Simulation summary

Crystal & System & Theory & Remark & Result \\
\hline
Ta solute at the (10-11)[1-210] symmetrical tilt grain boundary in hcp Ru & Ru substitutional site, 2.3 Å off the boundary plane, 1 solute/0.66 nm² & r²SCAN & this method missed its lab check & solute binding energy relative to a substitutional site in bulk Ru, negative if bound -0.11 eV \\
Zn at the coincidence interface of Ru(0001) with N-terminated TiN(111) & one solute atom per 1.01 nm², matched at 16:13 surface cells, rotated by 13.9°, TiN strained by 0.3% and 0.3% & RPBE & not checked against measurements; an idealized interface, with no sites tried inside the TiN & E$_{seg}$,min (from a bulk Ru substitutional site, negative if bound) -0.84 eV \\